Simulation summary

hydroxylated monoclinic HfO2(-111), with 2.3 terminal OH and 2.3 bridging OH per nm², surface Hf atom (bonded to 6 O, and to O of the adsorbate; 1.6 Å below the adsorbate-free surface's top heavy atom; one of 2 alike) beside the adsorbed product of the step O-H* + MoO2Cl2 → O-MoO2Cl* + HCl, coverage 0.76 per nm²
functional: r²SCAN ΔSCF on r²SCAN+rVV10 geometries
remark: its lab check passed, but had no case like this; the product may have lower forms; less sure for a transition metal in a compound
binding energy offset of the hafnium 4f7/2 photoemission peak from the substrate's own peak: 0.16 eV
Hf 4f7/2 XPS shift due to initial-state effects, measured from the substrate's own peak: 0.06 eV
Hf 4f7/2 final-state shift vs. the substrate line: 0.10 eV